Computed values

| formula | case | theory | remark | calculated gap of the thin slab with its surface states (before the step) [eV] | highest occupied level of the slab (before the step, relative to vacuum) [eV] | lowest unoccupied level of the slab (before the step, relative to vacuum) [eV] | calculated gap of the thin slab with its surface states (after the step, with any gaseous product gone) [eV] | highest occupied level of the slab (after the step, with any gaseous product gone, relative to vacuum) [eV] | lowest unoccupied level of the slab (after the step, with any gaseous product gone, relative to vacuum) [eV] |
|---|---|---|---|---|---|---|---|---|---|
| amorphous SiO2 with an areal fluorine density of 4.1 atoms/nm² | etch step (*O)SiF3 + *Si-F → *O-*Si + SiF4(g), where the two that stay were already bonded before the step (SiF4 leaving, with a neighbour's F; once the site has reacted with 1 HF), reacting Si initially has nearest neighbors F at 1.56, 1.57 and 1.57 Å and O at 1.61 Å and loses its bond to the one at 1.61 Å, 1.45 nm² cell | HSE06-D3(BJ)//r²SCAN+rVV10 | one edge is a state of the slab's back; one patch of a glass that a learned potential made; one site of one small amorphous model; the surface is metastable, as it has a lower form | 7.62 | -9.85 | -2.23 | 6.55 | -9.22 | -2.67 |